| crystal | symmetry | functional | result |
|---|---|---|---|
| Na8Si7O18 | R-3m, rhombohedral | r2SCAN | NN Si–O separation 1.57 angstrom; NN Na–O separation 2.21 angstrom |
| SeICl | P1 | r2SCAN+rVV10 | NN Se–Cl separation 2.20 angstrom; nearest-neighbour Se–Se distance 2.37 angstrom; NN Se–I separation 2.60 angstrom; NN I–Cl separation 2.80 angstrom |
| Ca2Pt3Sn | R-3m, rhombohedral | r2SCAN | NN Pt–Sn separation 2.70 angstrom; NN Ca–Pt separation 3.16 angstrom |
| KGdZnTe3 | Cmcm, orthorhombic | r2SCAN+rVV10 | NN Zn–Te separation 2.63 angstrom; NN Gd–Te separation 3.10 angstrom; NN K–Te separation 3.53 angstrom |
| MnFeAlSi | I-4m2, tetragonal | r2SCAN | NN Fe–Al separation 2.59 angstrom; NN Mn–Al separation 2.59 angstrom; NN Mn–Si separation 2.59 angstrom |
| Ca3Pd2Zn2As4 | P-3m1, trigonal | r2SCAN | NN Pd–As separation 2.42 angstrom; NN Zn–As separation 2.54 angstrom; NN Ca–As separation 3.03 angstrom; NN Ca–Pd separation 3.19 angstrom |
| RaGeO3 | P2_12_12_1, orthorhombic | r2SCAN | NN Ge–O separation 1.72 angstrom; NN Ra–O separation 2.73 angstrom |
| HfGeTe3 | Pnma, orthorhombic | r2SCAN+rVV10 | NN Ge–Te separation 2.75 angstrom; NN Hf–Te separation 2.87 angstrom |
| AgHgI | Pm, monoclinic | r2SCAN+rVV10 | NN Ag–I separation 2.79 angstrom; NN Ag–Hg separation 2.92 angstrom |
| Hf2Cu2Al | P4/mbm | r2SCAN | nearest-neighbour Cu–Cu distance 2.44 angstrom; NN Cu–Al separation 2.65 angstrom; NN Hf–Cu separation 2.65 angstrom |
| TlNpCl6 | P-31c, trigonal | r2SCAN+U | NN Np–Cl separation 2.53 angstrom; NN Tl–Cl separation 3.22 angstrom |
| Eu2CuN2 | I4/mmm, tetragonal | r2SCAN | NN Cu–N separation 1.85 angstrom; NN Eu–N separation 2.39 angstrom |
| TbNiAl2 | Cmcm, orthorhombic | r2SCAN | NN Ni–Al separation 2.44 angstrom; NN Tb–Ni separation 2.84 angstrom |
| Y8PtTe4Se3 | R-3m | r2SCAN+rVV10 | NN Y–Pt separation 2.76 angstrom; NN Y–Se separation 2.90 angstrom; NN Y–Te separation 3.08 angstrom |
| Cu2ReCl6 | R-3, rhombohedral | r2SCAN+rVV10 | NN Cu–Cl separation 2.22 angstrom; NN Re–Cl separation 2.37 angstrom |
| ZnMoF6 | P-31c, trigonal | r2SCAN+U | NN Mo–F separation 1.97 angstrom; NN Zn–F separation 2.02 angstrom |
| NdPdTl | P-62m, hexagonal | r2SCAN | NN Pd–Tl separation 2.85 angstrom; NN Nd–Pd separation 3.10 angstrom |
| ReMnIr6 | P4/mmm, tetragonal | r2SCAN | nearest-neighbour Ir–Ir distance 2.69 angstrom; NN Re–Ir separation 2.69 angstrom; NN Mn–Ir separation 2.71 angstrom |
| MgPt2Al | P4/mmm | r2SCAN | NN Pt–Al separation 2.60 angstrom; NN Mg–Pt separation 2.83 angstrom |
| CaAuIn4 | Pmma, orthorhombic | r2SCAN | NN Au–In separation 2.82 angstrom; NN Ca–Au separation 2.98 angstrom; nearest-neighbour In–In distance 3.04 angstrom |
| silver(I) nitrate | R-3c, rhombohedral | r2SCAN | NN N–O separation 1.26 angstrom; NN Ag–O separation 2.45 angstrom |
| RbNa2Au3P2 | R-3m, rhombohedral | r2SCAN | NN Au–P separation 2.42 angstrom; NN Na–P separation 2.97 angstrom; NN Rb–Au separation 3.60 angstrom |
| Sc5MgNi6 | Immm, orthorhombic | r2SCAN | NN Sc–Ni separation 2.66 angstrom; NN Mg–Ni separation 2.76 angstrom |
| Ti2NiB2 | P4/mbm, tetragonal | r2SCAN | nearest-neighbour B–B distance 1.83 angstrom; NN Ni–B separation 2.20 angstrom; NN Ti–B separation 2.35 angstrom |
| Sc2Ni2Zn | C2/c, monoclinic | r2SCAN | nearest-neighbour Ni–Ni distance 2.31 angstrom; NN Ni–Zn separation 2.45 angstrom; NN Sc–Ni separation 2.63 angstrom |
| Sc3MnIn3Ge2 | P-62m, hexagonal | r2SCAN | NN Mn–In separation 2.71 angstrom; NN In–Ge separation 2.74 angstrom; NN Sc–Mn separation 2.94 angstrom |
| Ba3GeO | I4/mcm | r2SCAN+rVV10 | NN Ba–O separation 2.69 angstrom; NN Ba–Ge separation 3.42 angstrom |
| BaZnBiSb | I4/mmm, tetragonal | r2SCAN+rVV10 | NN Zn–Sb separation 2.76 angstrom; nearest-neighbour Bi–Bi distance 3.22 angstrom; NN Ba–Sb separation 3.55 angstrom |
| Rb3AcTa2O8 | P-3m1 | r2SCAN | NN Ta–O separation 1.80 angstrom; NN Ac–O separation 2.49 angstrom; NN Rb–O separation 2.61 angstrom |
| Mg8Zn3Ga2 | Cmmm, orthorhombic | r2SCAN | NN Mg–Ga separation 2.71 angstrom; NN Mg–Zn separation 2.81 angstrom |
| CePm2SmN4 | P2/m, monoclinic | r2SCAN | NN Ce–N separation 2.49 angstrom; NN Sm–N separation 2.53 angstrom; NN Pm–N separation 2.54 angstrom |
| NaNbON | Pbcm | r2SCAN | NN Nb–O separation 1.88 angstrom; NN Nb–N separation 2.02 angstrom; NN Na–O separation 2.28 angstrom |